DFT results

[r2SCAN+rVV10] Y8P3Te4S (No. 166): spectral width of the hyperbolic regime = 0.68 eV, average interband dielectric loss factor ε″ over the 800–2500 nm band = 9.7
[r2SCAN] MoCrCo (No. 74): spectral width of the hyperbolic regime = 0.00 eV, average interband dielectric loss factor ε″ over the 800–2500 nm band = 65
[r2SCAN] Sr2NiCuGa2 (No. 72): spectral width of the hyperbolic regime = 0.00 eV, average interband dielectric loss factor ε″ over the 800–2500 nm band = 24
[r2SCAN] La6In5Ga (No. 65): spectral width of the hyperbolic regime = 0.00 eV, average interband dielectric loss factor ε″ over the 800–2500 nm band = 40
[r2SCAN] La2MgAg4Zn3 (P-4m2): spectral width of the hyperbolic regime = 0.00 eV, average interband dielectric loss factor ε″ over the 800–2500 nm band = 36
[r2SCAN] Hf3C2O (No. 12): spectral width of the hyperbolic regime = 0.00 eV, average interband dielectric loss factor ε″ over the 800–2500 nm band = 28
[r2SCAN] Ti3S4 (P63/m): spectral width of the hyperbolic regime = 0.00 eV, average interband dielectric loss factor ε″ over the 800–2500 nm band = 26
[r2SCAN] Zr3Ni2Zn9 (No. 71): spectral width of the hyperbolic regime = 0.00 eV, average interband dielectric loss factor ε″ over the 800–2500 nm band = 43
[r2SCAN] Mg6IrAg5 (No. 71): spectral width of the hyperbolic regime = 0.00 eV, average interband dielectric loss factor ε″ over the 800–2500 nm band = 46
[r2SCAN] MnZn2 (No. 141): spectral width of the hyperbolic regime = 0.00 eV, average interband dielectric loss factor ε″ over the 800–2500 nm band = 41
[r2SCAN] SrRhPdGe2 (P4/nmm): spectral width of the hyperbolic regime = 0.00 eV, average interband dielectric loss factor ε″ over the 800–2500 nm band = 32
[r2SCAN] Sn3As2P (No. 139): spectral width of the hyperbolic regime = 0.00 eV, average interband dielectric loss factor ε″ over the 800–2500 nm band = 4.7